Simulation summary

We ran HSE06 on r²SCAN geometries on a Zn atom (bonded to 4 O at 1.89 to 2.10 Å) in amorphous InGaZnO4 of low density (4.75 g/cm³) (defect-free, quenched sample 8) (remark: such values missed their lab check; a learned potential made the glass) and found that its ⁶⁷Zn quadrupole coupling constant (C_Q) is -22.1 MHz.